Simulation summary

compound; symmetry; theory; B0 [GPa]
ScSbO₄; I4₁md; r2SCAN; 192